[r2SCAN+D3(BJ)] CuSiO3 (space group Pmma), +1% biaxial strain in the (001) plane, other dimensions held (remark: not the ground state): magnetic moment per atom = 0.20 Bohr magnetons per atom
[r²SCAN] ScSbSe (space group P4/nmm), +4.5% uniaxial strain along [001], other dimensions held (remark: without LO-TO splitting): maximum zone-center phonon frequency (no LO-TO splitting) = 242 cm^-1
[PET-OMat-S (machine-learned potential)] ZrTiBSe (space group R3m): cell volume per atom = 16.0 Å^3/atom
[LDA] Ta3MoGa2C2 (space group P3m1): cell volume per atom = 13.5 Å^3/atom